First-principles data

amorphous In-Ga-Zn oxide (In:Ga:Zn = 1:4:1), metal with a share of the trapped electrons at interstitial H (charge -1; with two electrons trapped on metals); r²SCAN ΔSCF (remark: not checked against measurements; a learned potential made the glass; some sites may ionize in a larger cell; some sites include a lasting rearrangement of the glass; most sites are probably less stable than at charge +1); scatter (1σ) of the core-level Zn 2p binding-energy shift (over 6 sites where that is Zn) 0.20 eV